kesterite Cu2ZnSnSe4 in I-4 (+1.12% shear strain between [110] and [001]) was studied in DFT-PBE, where its strain energy E_s equals 0.303 meV atom⁻¹ and its stress in shear equals 0.366 GPa.